DFT results

When TiW (space group R3) is calculated with r2SCAN meta-GGA, the formation energy is 0.07 eV/atom.

We ran PET-MAD-S 1.6 (machine-learned potential) on LiCNS (space group P6$_3$mc, #186) and found that its formation energy is -0.47 eV/atom.